When As2 Fe2 H2 O10 Pb1 in C2/m, No. 12 is calculated with DFT-r2SCAN, the formation energy is -1.41 eV atom⁻¹.
We ran HSEsol on Al1 Li1 S4 Si1 in I222, No. 23 and found that its formation energy is -1.10 eV atom⁻¹.
We ran DFT-PBE on Ga4 Li1 Ni1 Pt1 in P4/mmm, No. 123 and found that its formation energy is -0.52 eV atom⁻¹.
When Cr1 F5 Lu1 in P4/mmm, No. 123 is calculated with DFT-r2SCAN, the formation energy is -3.58 eV atom⁻¹.
We ran DFT-r2SCAN on Cu1 F6 Li3 in R-3, No. 148 and found that its formation energy is -2.59 eV atom⁻¹.
When Cd2 I6 Zn1 in Pm, No. 6 (spin-unpolarized) is calculated with r²SCAN+rVV10, the formation energy is -0.65 eV atom⁻¹.
When Ga2 Sr1 Te4 in I422, No. 97 is calculated with DFT-r2SCAN, the formation energy is -0.88 eV atom⁻¹.
When rhombohedral BiAlO3 in R3c is calculated with DFT-r2SCAN, the formation energy is -2.27 eV atom⁻¹.
We ran HSE06+D3 on Pd1 S1 Se1 in P212121, No. 19 and found that its formation energy is -0.37 eV atom⁻¹.
We ran r²SCAN+D4 on Br1 O1 Rh1 in Pmmn, No. 59 and found that its formation energy is -0.64 eV atom⁻¹.
When ditellurium bromide in Cm, No. 8 is calculated with r²SCAN+rVV10, the formation energy is -0.16 eV atom⁻¹. Experimentally, Te2Br (phase not stated) has a formation enthalpy of -48.2 kJ/mol (298 K, e.m.f. of galvanic cells).
We ran r²SCAN+U on Cd2 O7 P1 V1 in Cm, No. 8 and found that its formation energy is -2.16 eV atom⁻¹.